splitting of chemisorbed CHCHCHC into adsorbed CHCHCC and a hydrogen adatom on Si-terminated CoSi2(111) by r2SCAN+rVV10//rev-vdW-DF2 (remark: the same calculation in rev-vdW-DF2 missed its lab check) → activation barrier from the adsorbed reactant 1.49 eV
AlH3(N(CH3)3)(a) → AlH3(a) + N(CH3)3(a) on mixed Al/Co-terminated CoAl (110) by rev-vdW-DF2 (remark: this method missed its lab check; it probably has a faster way to split) → activation barrier from the adsorbed reactant 0.77 eV, energy of the transition state relative to the gas-phase reactant -2.67 eV
splitting of chemisorbed NH3 into adsorbed NH2 and a hydrogen adatom on Si-terminated NiSi2(111) by rev-vdW-DF2 (remark: this method missed its lab check) → activation barrier from the adsorbed reactant 0.86 eV, energy of the transition state relative to the gas-phase reactant 0.09 eV
dissociation of Mo(HCl)NCl4* into MoNCl4* and HCl* on Mo/N-terminated β-Mo2N(001) by optB88-vdW//rev-vdW-DF2 (remark: the same calculation in rev-vdW-DF2 missed its lab check; only an estimate, as no saddle converged) → activation barrier from the adsorbed reactant 0.25 eV
the reaction CHCHCCH* → CHCHC* + CH* on Rh(211) by rev-vdW-DF2 (remark: this method missed its lab check) → activation barrier from the adsorbed reactant 0.63 eV
elementary step SiFI2* → SiFI* + I* on the Si-terminated (011) surface of IrSi (axes b < a < c) by optB88-vdW//rev-vdW-DF2 (remark: the same calculation in rev-vdW-DF2 missed its lab check; the saddle has no imaginary mode on a rigid slab) → activation barrier from the adsorbed reactant 0.09 eV
elementary step CHCC* + * → CH* + C2* on tetragonal MoSi2(112) with Si termination by rev-vdW-DF2 (remark: this method missed its lab check; the surface itself rearranges; a much lower path may exist) → activation barrier from the adsorbed reactant 2.10 eV
the reaction SiO* → O* + Si* on Ir(211) by rev-vdW-DF2 (remark: this method missed its lab check; the saddle has no imaginary mode on a rigid slab) → activation barrier from the adsorbed reactant 1.29 eV, energy of the transition state relative to the gas-phase reactant -2.69 eV